Simulation summary

Calculations on the (1 2 1) La3Cu4Sn4 surface (Immm, no. 71) with r2SCAN yield an E_vac − EF of 3.57 eV. With r2SCAN+rVV10, we obtain for the (2 1 1) thorium tetraboride surface (P4/mbm, no. 127) an E_vac − EF of 3.88 eV. Calculations on the (1 0 1) Ti6CN2 surface (P42/mnm, no. 136) with r2SCAN yield an E_vac − EF of 3.14 eV. Calculations on the (010) surface of LiNdBi (Pnma) with r2SCAN+rVV10 yield an E_vac − EF of 3.29 eV. With r2SCAN+rVV10, we obtain for the (2 2 1) Ta3Al surface (Cmcm, no. 63) an E_vac − EF of 4.73 eV. With PBEsol, we obtain for the (30-31) surface of LiHg3 (P63/mmc) an E_vac − EF of 4.07 eV. With PBEsol, we obtain for the (01-12) CoNiSi4 surface (R-3m, no. 166) (nonmagnetic calculation) an E_vac − EF of 4.88 eV. Calculations on the (111) surface of B2 MgAu (Pm-3m) with r2SCAN yield an E_vac − EF of 3.94 eV.